crystal & theory & minimum adsorbate–surface Sc–Al distance [Å] & minimum adsorbate–surface C–Al distance [Å] & minimum adsorbate–surface C–Sc distance [Å] & minimum adsorbate–surface H–Sc distance [Å] & maximum Sc-C bond length within the adsorbate [Å] & longest C–C bond in the adsorbed species [Å] \\
\hline
Sc(cyclo[CCHCHCHCH])Cp adsorbed on Al/Sc-terminated Al3Sc(111) & rev-vdW-DF2 & 2.91 & 2.14 & 2.36 & 2.15 & 2.54 & 1.45 \\